Calculated properties

r²SCAN gives a lithium dopant on a silicon site (LiSi) in Nb3Si2 [P4/mbm, No. 127] (Li doping level: 12.5%) a DOS near E_F (about ±0.4 eV) of 0.449 states/eV per atom.

HSE06 predicts that Sn2CaRb2Se4 [C2/m, No. 12] has a calculated band gap of 1.18 eV.